Computed values

Calculations on Al3Ru4Mo [P4/mmm] with r2SCAN yield a reflectivity for light of wavelength 450 nm of 53 %, a reflectivity for light of wavelength 550 nm of 54 %, a reflectivity for light of wavelength 633 nm of 53 % and a reflectivity for light of wavelength 650 nm of 53 %.